Computed values

r2SCAN+rVV10 run on bare Ru(0001), (1-ethyl-1,4-cyclohexadiene)(ethylbenzene)ruthenium adsorbed on a full inhibitor layer of aniline (bound by aniline → C6H6N* + ½ H2; 1.9 per nm²), less one molecule per cell,, 1.57 nm² cell finished: shortest distance from the molecule's Ru to the surface's Ru = 2.40 Å, height of the precursor's Ru above the undisturbed layer's top heavy atom = -0.4 Å, net Bader charge of the adsorbed molecule = -0.58 e